DFT results

amorphous SiO₂ film surface with an areal OH density of 4.1/nm², reaction O-H* + MoO2Cl2 → O-MoO2Cl* + HCl at a full inhibitor layer of pivalic acid (bound by tBuCOOH + OH* → C5H9O2* + H2O; 2.8 per nm²), A = 1.45 nm², P = 10 Pa / transition-state theory on rev-vdW-DF2//r2SCAN+rVV10 (remark: not checked against measurements; one patch of a glass that a learned potential made; the slab has a lower form; with estimated vibrations) / log10 of the net rate per site in s⁻¹, ignoring competing reactions (250 °C): -2.8 / log10 of the net rate per site in s⁻¹, ignoring competing reactions (400 °C): -2.4 / log10 of the net rate per site in s⁻¹, ignoring competing reactions (550 °C): -2.0